First-principles data

Q: What does PET-OMAD-S (machine-learned potential) give for In4P3N (space group No. 215)?
A: The Hill-averaged shear modulus GH is 35.75 GPa, the Hill-averaged Young's modulus is 92.81 GPa, the ΔH_mix relative to InP (F-43m) and InN (F-43m) is 84.55 meV per atom, the polycrystalline Poisson's ratio ν (Hill average) is 0.298, the theoretical Vickers hardness (Hv, empirical model) is 5.399 GPa and the aggregate compressional wave velocity VP is 4.888 km/s.

Task: estimate the DFT (PBE) result for Ge3Si3N8 (space group No. 9).
Answer: Hill-averaged shear modulus GH 107.0 GPa and Hill-averaged Young's modulus 269.7 GPa

Q: What does PET-OMat-S+D3(BJ) (machine-learned potential) give for La2Cl3Br3 (space group No. 6)?
A: The Hill-averaged shear modulus GH is 17.12 GPa and the Hill-averaged Young's modulus is 43.79 GPa.

Q: What does SevenNet-l3i5 (machine-learned potential) give for Co3Ni3Sn4Te3S (space group No. 8)?
A: The Hill-averaged shear modulus GH is 23.47 GPa, the Hill-averaged Young's modulus is 61.36 GPa and the highest zone-center phonon frequency of the computed cell is 371.4 cm-1.

Task: estimate the PET-MAD-S 1.6 (machine-learned potential) result for Lu2Sc2AsP3 (space group No. 139).
Answer: Hill-averaged shear modulus GH 68.95 GPa, Hill-averaged Young's modulus 166.1 GPa, highest zone-center phonon frequency of the computed cell 315.8 cm-1 and ΔH_mix relative to LuScP2 (P4/mmm) and LuScAs2 (P4/mmm) -2.502 meV per atom

Q: What does PET-OMAD-S (machine-learned potential) give for In5B2AlP8 (space group Pm)?
A: The Hill-averaged shear modulus GH is 37.97 GPa, the Hill-averaged Young's modulus is 97.92 GPa and the highest zone-center phonon frequency of the computed cell is 647.6 cm-1.

Task: estimate the DFT-LDA result for Cu2InGaSe4 (space group I-42m) (remark: doubtful).
Answer: Hill-averaged shear modulus GH 27.13 GPa, Hill-averaged Young's modulus 72.37 GPa, polycrystalline Poisson's ratio ν (Hill average) 0.334, aggregate compressional wave velocity VP 4.316 km/s, aggregate shear-wave velocity VS 2.157 km/s and Debye temperature from elastic constants 255.8 K

Q: What does PET-OMat-S (machine-learned potential) give for GaAl5AsP5 (space group No. 8)?
A: The Hill-averaged shear modulus GH is 27.75 GPa, the Hill-averaged Young's modulus is 74.61 GPa, the highest zone-center phonon frequency of the computed cell is 364.5 cm-1 and the ΔH_mix relative to GaAl5As6 (C2/m) and GaAl5P6 (C2/m) is 5.647 meV per atom.

Q: What does r2SCAN meta-GGA give for Cu2AlInSe4 (space group I-4)?
A: The Hill-averaged shear modulus GH is 26.80 GPa, the Hill-averaged Young's modulus is 70.84 GPa, the ΔH_mix relative to CuInSe2 (I-42d) and CuAlSe2 (I-42d) is 4.021 meV per atom, the polycrystalline Poisson's ratio ν (Hill average) is 0.322, the aggregate compressional wave velocity VP is 4.399 km/s and the aggregate shear-wave velocity VS is 2.256 km/s.

Q: What does MACE-MPA-0 (machine-learned potential) give for V2FeCoPd6Ni6 (space group No. 121)?
A: The Hill-averaged shear modulus GH is 83.72 GPa, the Hill-averaged Young's modulus is 219.5 GPa, the highest zone-center phonon frequency of the computed cell is 244.4 cm-1, the ΔH_mix relative to VFePd3Ni3 (P-4m2) and VCoPd3Ni3 (P-4m2) is 0.188 meV per atom, the polycrystalline Poisson's ratio ν (Hill average) is 0.311 and the aggregate compressional wave velocity VP is 5.639 km/s.

Q: What does SevenNet-0 (machine-learned potential) give for MnFePtNi9 (space group No. 38)?
A: The Hill-averaged shear modulus GH is 58.55 GPa, the Hill-averaged Young's modulus is 159.7 GPa, the highest zone-center phonon frequency of the computed cell is 269.6 cm-1, the ΔH_mix relative to Mn2PtNi9 (Cmmm) and Fe2PtNi9 (Cmmm) is 8.134 meV per atom, the polycrystalline Poisson's ratio ν (Hill average) is 0.364 and the aggregate compressional wave velocity VP is 5.200 km/s.

Task: estimate the PET-OMat-S+D3(BJ) (machine-learned potential) result for In3Al3As2PBi3 (space group No. 8).
Answer: Hill-averaged shear modulus GH 24.03 GPa, Hill-averaged Young's modulus 61.92 GPa, highest zone-center phonon frequency of the computed cell 402.0 cm-1, ΔH_mix relative to InAlAsBi (R3m) and InAlPBi (R3m) -0.556 meV per atom, polycrystalline Poisson's ratio ν (Hill average) 0.288 and aggregate compressional wave velocity VP 3.751 km/s